Simulation summary

formula & symmetry & theory & result \\
\hline
AuTa3N & #63 & r2SCAN & shear modulus 91.7 GPa; Young's modulus 245 GPa; Poisson ratio 0.33; density 16.6 g/cm³; hydrostatic bulk modulus 245 GPa; universal anisotropy index 0.45 \\
Ni5Ca6O15 & #5 & r2SCAN+U & other spins edge below the valence band top 0.68 eV; other spins edge above the conduction band bottom 0.23 eV \\
K3Na2SnAs3 & Cmce & r2SCAN+rVV10 & bulk modulus 23 GPa \\
V2GdRb3O8 & #164 & r2SCAN & mean electron effective mass 1.50 electron masses \\
NiCo2La & #160 & r2SCAN & bulk modulus 87 GPa \\
Co2Sc5 & #15 & r2SCAN & interband ε2 (0.5 eV) 74; interband ε2 (0.75 eV) 40; interband ε2 (1 eV) 23; interband ε2 (1.25 eV) 23; interband ε2 (1.5 eV) 25; interband ε2 (2 eV) 22 \\
RbGa(HPO3)2 & P63mc & r2SCAN & nearest neighbours (H–P) 1.39 Å; nearest neighbours (P–O) 1.52 Å; nearest neighbours (Ga–O) 1.97 Å; nearest neighbours (Rb–O) 3.02 Å \\
LaTaIr2Al & I-4m2 & r2SCAN & mean Bader charge (La) 1.57 e; mean Bader charge (Ta) 1.26 e; mean Bader charge (Ir) -2.35 e; mean Bader charge (Al) 1.88 e \\
Hf6AlSn2 & P-62m & r2SCAN & reflectance (450 nm) 45 %; reflectance (550 nm) 57 %; reflectance (633 nm) 59 %; reflectance (650 nm) 59 % \\
C10H7BF2N2O2 & #2 & HSE06 & calculated band gap 3.16 eV \\
C11H14ClNO3S & P-1 & r2SCAN+rVV10 & energy above hull 219 meV/atom; cohesive energy 4.63 eV/atom; density 1.52 g/cm³ \\
YUSi2O8 & I-4m2 & r2SCAN+U & distance to the next valence band of its spin 0.71 eV \\